DFT results

crystal; case; theory; remark; result
adsorbed O2 on Rh(111) with preadsorbed CH2CHCH2 at 2.0 per nm²; 1.01 nm² surface supercell; rev-vdW-DF2; -; "shortest O-Rh distance (adsorbate O, surface Rh) 1.97 Å; r(O–O) within the adsorbate 1.45 Å"
intact Si–O bond near the amorphous HfO2/amorphous SiO2 interface; 1.3 Å into the amorphous SiO2 from interface 1, total charge 0, reaction: Si-O + H2 → Si-H + H-O; HISS; "one path at one site in one model; not checked against measurements"; forward reaction barrier 4.16 eV
two-atom system of uncharged Be and Na in free space; lowest-energy state found, μ > 0 for Na(δ+) polarity; scalar-relativistic r2SCAN; -; "dipole moment at a separation of 0.6 Å -1.86 D; dipole moment at a separation of 0.7 Å 3.57 D; dipole moment at a separation of 0.8 Å 3.81 D; dipole moment at a separation of 0.9 Å 3.93 D; dipole moment at a separation of 1 Å 3.98 D; dipole moment at a separation of 1.1 Å 4.02 D"
titanium-doped ZrO2 in the polar Pca2_1 phase, Ti on 6.25% of cation sites; Zr30Ti2O64 SQS (one configuration), (001) film strained biaxially by +2%, collective polarization reversal, o-t-o path; r2SCAN+rVV10; "not checked against measurements; the tetragonal structure is no minimum here, so the path may pass by others"; "energy of the switched state referenced to the as-built state, dopants staying on the same sites 3.6 meV per formula unit; spontaneous polarisation along c, taken as half the switched charge 41.7 μC/cm²"
reaction 6 Al(CH3CH(CH2)CH3)3(g) + Ru(C6H6)(chd)(g) → RuAl6(s) + chd(g) + C6H6(g) + 17/2 CH3CH(CH3)CH3(g) + 19/2 CH3C(CH2)CH3(g) + 1/2 H2(g); chd: 1,3-cyclohexadiene; optB88-vdW//rev-vdW-DF2; this method missed its lab check, putting depositions too far uphill; "reaction energy without zero-point or thermal corrections -1.55 eV; Gibbs reaction energy at 200 °C, all gases at 1 bar each -11.84 eV; Gibbs reaction energy at 300 °C, all gases at 1 bar each -13.85 eV; Gibbs reaction energy at 400 °C, all gases at 1 bar each -15.83 eV"
H2 adsorbed on Si-terminated TaSi2(10-12); -; rev-vdW-DF2; -; r(H–H) within the adsorbate 0.75 Å
gas-phase reaction Ru(EtCp)(dmpd) → Ru(cyclo[C(CH2)CHCHCHCH])(dmpd) + CH3; dmpd: 2,4-dimethylpentadienyl; RPBE//PBE0-D3(BJ); not checked against measurements; heat of reaction, ΔH, at 298 K 280.9 kJ/mol
N in an interstitial site of the (114) symmetric tilt grain boundary about [1-10] in C11b MoSi2; 0.81 nm² per solute atom; RPBE; "not checked against measurements; the fracture surfaces are metastable"; Rice-Wang ΔW_sep per solute, most favorable free-surface site on either side of the fracture (< 0 embrittling) -1.69 eV